Calculated properties

According to DFT-PBEsol, Mg randomly substituted for Mo in Mo in #229 (6.0 per 100 lattice sites) has a shortest Mg–Mg distance of 2.70 Å, a shortest Mg–Mo distance of 2.72 Å and a shortest Mo–Mo distance of 2.57 Å.